First-principles data

[r2SCAN+rVV10] amorphous SiO2 with 4.1 OH per nm², reaction O-H* + TiBr4 → O-TiBr3* + HBr, 1.45 nm² cell (remark: one patch of a glass that a learned potential made; the slab has a lower form): d_TS(H–Br) of the bond formed in the reaction = 1.86 Å, d_TS(Ti–O) of the bond formed in the reaction = 1.85 Å, O–H separation at the saddle point for the bond that breaks = 1.09 Å, Ti–Br separation at the saddle point for the bond that breaks = 3.18 Å, lower bound on ν_imag of the transition state = 14 cm⁻¹, zero-point energy correction to the transition-state energy relative to the separated reactants = -0.08 eV